Formula; Space group; Case; Theory; Theoretical band gap [eV]
alpha-tungsten(VI) chloride; -; +4.5% shear strain between [1-100] and [11-20]; LDA; 1.58
ordered Hf0.75Zr0.25Ru; #47; -; HISS; 0.00